Calculated properties

- ordered MgSi0.5Ge0.5As2 (I-4): SevenNet-0 (machine-learned potential) bulk elastic modulus 53 GPa